DFT results

- SnSSe, isolated sheet, in-plane strain: +1.5%, biaxial: PBE+SOC me* 0.37 m_0
- MgAl2HfO6 (Imm2): DFT-PBEsol me* 1.00 m_0
- SnMgO₂ (P4mm): DFT (LDA) me* 0.46 m_0
- Sc₂AlBN₄ (Cm): AM05 (remark: doubtful) me* 0.77 m_0